DFT results

## orthorhombic Gd2GaSbO7 (space group No. 74)
r2SCAN meta-GGA results
heat of formation: -2.76 eV atom⁻¹

## monoclinic Cu5Au2Zn4 (space group No. 12)
r2SCAN meta-GGA results
heat of formation: -0.11 eV atom⁻¹

## monoclinic Sr2AlGeAs (space group No. 11)
r2SCAN+rVV10 results
heat of formation: -0.84 eV atom⁻¹

## ReBrCl6 (space group C2/c)
r2SCAN+rVV10 results
heat of formation: -0.66 eV atom⁻¹

## monoclinic RbInCr2O8 (space group No. 12)
r2SCAN meta-GGA results
heat of formation: -1.94 eV atom⁻¹

## monoclinic Cu3Ag (space group No. 12)
r2SCAN meta-GGA results
heat of formation: 0.10 eV atom⁻¹

## tetragonal LaRuPtGe2 (space group No. 129)
r2SCAN meta-GGA results
heat of formation: -0.89 eV atom⁻¹

## tetragonal CsGeIBr2 (space group No. 123)
r2SCAN+rVV10 results
heat of formation: -1.12 eV atom⁻¹